DFT results

interstitial S in the Ir(111) subsurface (1.7 S atoms/nm², most stable site 2.15 to 4.3 Å deep) was studied in RPBE on rescaled rev-vdW-DF2 geometries (remark: the same calculation in rev-vdW-DF2 missed its lab check on pure metals; a host atom moved far off its site), where its sulfur absorption energy from H2S gas with release of H2 gas (positive = endothermic) equals 4.61 eV and its ΔE relative to on-surface S equals 6.45 eV.